Task: estimate the DFT (PBEsol) result for bcc K.
Answer: a 5.215 Å, mass density 0.916 g/cm3, average nearest-neighbor distance ⟨dNN⟩ 4.516 Å and shortest interatomic distance involving K 4.516 Å
Experiment gives it a = 5.2 Å and a density of 862 kg/m³, or 0.862 g/cm³ (cubic, 298 K).

Task: estimate the DFT-LDA result for ordered Nb0.8Ta0.2N (space group R-3m).
Answer: a 3.083 Å, lattice parameter c 37.72 Å, mass density 9.989 g/cm3 and average nearest-neighbor distance ⟨dNN⟩ 2.172 Å